DFT results

According to harmonic transition-state theory on r2SCAN+rVV10//rev-vdW-DF2, the elementary step CH2NH2* + * → CHNH2* + H* on Cu(111) (remark: the same calculation in rev-vdW-DF2 missed its lab check on barriers) has a log10 of the rate constant of the forward reaction in s⁻¹ at 200 °C of 3.7, a log10 of the rate constant of the forward reaction in s⁻¹ at 300 °C of 5.5, a log10 of the rate constant of the forward reaction in s⁻¹ at 400 °C of 6.7 and a log10 k_b (s⁻¹ per site, unit coverages) at 300 °C of 7.9.
At the harmonic transition-state theory on RPBE//rev-vdW-DF2 level, HCOOH* → COOH* + H* on ethylbenzene-precovered Mo(110) (1.7 molecules/nm²) (1.75 nm² cell, PhEt: ethylbenzene) (remark: the barrier may be too high, as the path starts above the reactants' lowest state; the search may have missed a lower arrangement of the layer) shows a log10 of the rate constant of the forward reaction in s⁻¹ at 200 °C of 12.4, a log10 of the rate constant of the forward reaction in s⁻¹ at 300 °C of 12.6, a log10 of the rate constant of the forward reaction in s⁻¹ at 400 °C of 12.8 and a log10 k_b (s⁻¹ per site, unit coverages) at 300 °C of 5.3.
According to harmonic transition-state theory on RPBE//rev-vdW-DF2, the reaction Ru(hfac)2* → Ru(CF3C(O)CC(CF3)O)(hfac)* + H* on Ru(0001) (hfac: hexafluoroacetylacetonate) has a log10 of the rate constant of the forward reaction in s⁻¹ at 200 °C of 3.7, a log10 of the rate constant of the forward reaction in s⁻¹ at 300 °C of 5.5, a log10 of the rate constant of the forward reaction in s⁻¹ at 400 °C of 6.7 and a log10 k_b (s⁻¹ per site, unit coverages) at 300 °C of 2.2.
At the harmonic transition-state theory on optB88-vdW//rev-vdW-DF2 level, the elementary step Al(CH3CH(CH2)CH3)Cl* → AlCl* + CH3CH(CH2)CH3* over γ-TiAl(110) with Al termination (remark: the same calculation in rev-vdW-DF2 missed its lab check on barriers) shows a log10 of the rate constant of the forward reaction in s⁻¹ at 200 °C of 7.9, a log10 of the rate constant of the forward reaction in s⁻¹ at 300 °C of 8.7, a log10 of the rate constant of the forward reaction in s⁻¹ at 400 °C of 9.2 and a log10 k_b (s⁻¹ per site, unit coverages) at 300 °C of 11.3.